Simulation summary

* B2 RuAl (Pm-3m), -2.4% (001) biaxial strain: LDA density of states within about 0.2 eV of the Fermi level 0.745 states/eV per atom, mean Fermi velocity 5.790 10⁵ m/s